Simulation summary

NiFePt10 [P2/m] by r2SCAN+rVV10 (remark: not the ground state; doubtful: it includes the strain energy of another functional's geometry) -> ΔE_f -0.06 eV per atom
GaFeSi2 [Cmcm] by SevenNet-0 (machine-learned potential) -> ΔE_f -0.32 eV per atom
Mg2Ge5ZnO8 [P4mm] by DFT (LDA) (remark: doubtful: it includes the strain energy of another functional's geometry) -> ΔE_f -1.67 eV per atom
Mo2AgAlO8 [P-3m1] by DFT-PBEsol -> ΔE_f -1.95 eV per atom
CoMo2B2 [Immm] by mBEEF (remark: doubtful: it includes the strain energy of another functional's geometry) -> ΔE_f -0.42 eV per atom
Ni8RhW2 [C2/m] by MACE-MPA-0 (machine-learned potential) -> ΔE_f -0.09 eV per atom
BeCdSeTe [R3m] by DFT-PBEsol -> ΔE_f -0.33 eV per atom
Pb8Cd2Se3STe6 [Pm] by PET-OMAD-S (machine-learned potential) (remark: doubtful: the cells may differ in a second way, such as a distortion that only some of them made, so their differences needn't come from the stated change) -> ΔE_f -0.31 eV per atom
Hf2S2SeTe [Pm] by r2SCAN+rVV10 -> ΔE_f -1.35 eV per atom
Sn4MoC5 [P3m1] by PET-OMat-S (machine-learned potential) -> ΔE_f 0.79 eV per atom
Au3Pt2Y3 [P-62m] by TPSS (remark: doubtful: it includes the strain energy of another functional's geometry) -> ΔE_f -0.96 eV per atom
ReWTe4 [Pmmn] by PET-OMat-S (machine-learned potential) (remark: doubtful: it includes the strain energy of another functional's geometry) -> ΔE_f 0.04 eV per atom
La2MnC2 [I4/mmm] by AM05 (remark: doubtful: it includes the strain energy of another functional's geometry) -> ΔE_f 0.11 eV per atom
Sn8Au2Ag3Co [Pm] by r2SCAN+rVV10 (remark: doubtful: it includes the strain energy of another functional's geometry) -> ΔE_f 0.02 eV per atom
Cd4PbSe5 [I-4] by DFT-PBEsol -> ΔE_f -0.49 eV per atom
Ga2BaGeO6 [R-3] by SCAN+rVV10 -> ΔE_f -2.33 eV per atom
cobalt metagermanate [R32] by DFT (r2SCAN) -> ΔE_f -1.50 eV per atom
Mo2ZrSe2Te4 [P3m1] by r2SCAN+rVV10 -> ΔE_f -0.66 eV per atom
PtNi2IrSc2 [C2/c] by BEEF-vdW (remark: doubtful: it includes the strain energy of another functional's geometry) -> ΔE_f -0.71 eV per atom
HgPb3S2Se2 [R3m] by DFT-PBEsol -> ΔE_f -0.26 eV per atom
Zn2Ni3Pt3 [Pmmm] by hybrid DFT (HSE06) -> ΔE_f -0.45 eV per atom
Hf4ZrS8Te2 [P3m1] by r2SCAN+rVV10 -> ΔE_f -1.69 eV per atom
PtNi2CuAl4 [P4mm] by hybrid DFT (HSE06) -> ΔE_f -0.69 eV per atom
BiAu2AgBa4 [R3m], R3m-type order, 25% pairs of dissimilar atoms by DFT-PBEsol -> ΔE_f -0.63 eV per atom
TaPdF6 [C2/m] by rev-vdW-DF2 -> ΔE_f -2.53 eV per atom
BaRuGa6 [P4/mmm] by DFT-PBEsol -> ΔE_f -0.34 eV per atom
Cs4Au2PBi [Amm2] by DFT (r2SCAN) -> ΔE_f -0.57 eV per atom
PtReS2Se2 [Cm] by r2SCAN+D3(BJ) -> ΔE_f -0.22 eV per atom
anti-Ruddlesden–Popper Ca4As2O by WC (remark: doubtful: it includes the strain energy of another functional's geometry) -> ΔE_f -1.76 eV per atom
ordered Ge0.8Si0.2C [R3m] by optB88-vdW (remark: doubtful: it includes the strain energy of another functional's geometry) -> ΔE_f 0.82 eV per atom
CrVTi [Imma] by DFT-PBEsol -> ΔE_f 0.20 eV per atom
CuAuSn6 [R-3] by rSCAN (remark: doubtful: it includes the strain energy of another functional's geometry) -> ΔE_f 0.09 eV per atom